DFT results

At the PBEsol level, Ba3Ag5 [Cmcm, No. 63] shows a unit cell dimension a of 4.846 Å, a unit-cell parameter b of 11.60 Å, a unit-cell parameter c of 16.34 Å, a crystallographic density D_x of 6.880 g/cm³, an average nearest-neighbor distance of 3.021 Å and a closest atom–atom distance of 2.824 Å.
According to PBEsol, a neutral Pb_Ti center in Ba3Ti2PbO9 [P-3m1, No. 164] (30-atom cell, from the pure elements) has an E_f of 7.7 eV.
According to vdW-DF-cx, CaLaRh2 [P4/mmm, No. 123] has a N(E) within ~0.4 eV of E_F of 0.445 states/eV per atom.
According to r²SCAN+rVV10, the YCo2Ge2 (100) surface [P4/nmm, No. 129] (6.0 Å film) has a N(E) within ~0.2 eV of E_F of 0.621 states/eV per atom.